| Formula | Symmetry | Case | Functional | Remark | E$_{surf}$ [J/m²] | expt. |
|---|---|---|---|---|---|---|
| (101) CuO surface | P4$_{2}$/mmc | 10.3 Å thick | RPBE | - | 0.65 | - |
| (11-20) BeTiB surface | P-6m2 | 4.9 Å thick | DFT-PBEsol | doubtful: it includes the strain energy of another functional's geometry | 3.58 | - |
| (11-20) NaSbTe$_{2}$ surface | R-3m | 4.4 Å thick | PET-OMat-S+D3(BJ) (machine-learned potential) | - | 0.36 | - |
| (11-20) O3-NaTiO$_{2}$ surface | - | 4.5 Å thick | DFT-PBE | - | 1.04 | - |
| (11-20) Li$_{2}$Mg$_{4}$CoAu surface | R-3m | 11.3 Å thick | rev-vdW-DF2 | doubtful: it includes the strain energy of another functional's geometry | 1.03 | - |
| (010) Al$_{2}$AsN surface | Cm | 5.4 Å thick | MACE-MPA-0 (machine-learned potential) | - | 0.71 | - |
| (110) LiAgF$_{2}$ surface | I-42d | 7.3 Å thick | PET-OMat-S (machine-learned potential) | - | 0.31 | - |
| (11-20) Al$_{2}$NP surface | R3m | 8.6 Å thick | DFT-PBEsol | - | 0.53 | - |
| (10-10) delta-AuSn surface | - | 7.6 Å thick | DFT (r2SCAN) | doubtful: it includes the strain energy of another functional's geometry | 0.61 | - |
| (100) Ag$_{2}$S surface | Cmcm | 9.3 Å thick | DFT-PBE | doubtful: it includes the strain energy of another functional's geometry | 0.21 | - |
| (11-20) ordered Cd$_{0.5}$Hg$_{0.5}$Te surface | R3m | 4.7 Å thick | PET-MAD-S 1.6+D3(BJ) (machine-learned potential) | - | 0.30 | - |
| orthorhombic PdS2 | Pbca | (010) surface, 11.2 Å film | r2SCAN+rVV10 | - | 0.89 | - |
| hcp Mg | P63/mmc | (10-10) surface, 22.0 Å film | DFT-PBEsol | - | 0.69 | Mg (P63/mmc): mean surface energy = 0.79 J/m² |
| (10-10) wurtzite InP surface | P6$_{3}$mc | 14.6 Å thick | revPBE | doubtful: it includes the strain energy of another functional's geometry | 0.45 | InP (F-43m): surface energy = 0.86 J/m² ((110) face, fracture surface energy) |
| (10-11) PdCo$_{2}$Si$_{6}$ surface | P-3m1 | 12.4 Å thick | DFT-PBE | doubtful: it includes the strain energy of another functional's geometry | 1.15 | - |
| Mg2LaNi | Cmcm | (001) surface, 8.2 Å film | DFT (LDA) | doubtful: it includes the strain energy of another functional's geometry | 1.08 | - |
| (10-10) HfOs$_{2}$ surface | P6$_{3}$/mmc | 9.0 Å thick | DFT (r2SCAN) | doubtful: it includes the strain energy of another functional's geometry | 3.00 | - |
| Pd2InAs | Pmn21 | (100) surface, 7.1 Å film | DFT (r2SCAN) | doubtful: it includes the strain energy of another functional's geometry | 1.05 | - |
| (001) scheelite HfGeO$_{4}$ surface | - | 5.2 Å thick | SevenNet-0 (machine-learned potential) | - | 0.87 | - |
| ZrPtSi2 | Pmn21 | (100) surface, 8.2 Å film | PW91 | doubtful: it includes the strain energy of another functional's geometry | 1.19 | - |
| (101) KNi$_{2}$S$_{2}$ surface | I4/mmm | 7.3 Å thick | PET-OMat-S (machine-learned potential) | - | 0.23 | - |
| TiNbC2 | R-3m | (10-10) surface, 5.4 Å film | DFT-PBE | doubtful: it includes the strain energy of another functional's geometry | 3.64 | - |
| (11-20) BaSi$_{2}$ surface | P6/mmm | 8.2 Å thick | PBE+D3(BJ) | doubtful: it includes the strain energy of another functional's geometry | 0.58 | - |
| (110) cubic TaC surface | - | 4.8 Å thick | DFT (LDA) | doubtful: it includes the strain energy of another functional's geometry | 3.94 | TaC (phase not stated): mean surface energy = 1.29 J/m² (1373 K) |